formula  system  functional  remark  -1/-3 CTL relative to the In$_{0.5}$Ga$_{0.5}$As VBM [eV]
an As vacancy near the interface of Al2O3 on As-terminated In0.5Ga0.5As(001)  6.8 Å into the In0.5Ga0.5As from interface 1, the upper As-terminated (001) face of In0.5Ga0.5As against Al2O3, at a site bonded to 2 Ga + 2 In  HISS  one site in one model; one charge is only metastable; the defect moves or rebonds away from this site; not converged with the cell's size; the same calculation in HSE06 missed its lab check  1.11